Simulation summary

CuAuSn in I4/mmm, ε_[110] = +4.5%, uniaxial by hybrid DFT (HSE06) (remark: without LO-TO splitting) → maximum zone-center phonon frequency (no LO-TO splitting) 171 cm^-1
FeCuS in P4/nmm by DFT (r2SCAN) (remark: without LO-TO splitting) → maximum zone-center phonon frequency (no LO-TO splitting) 407 cm^-1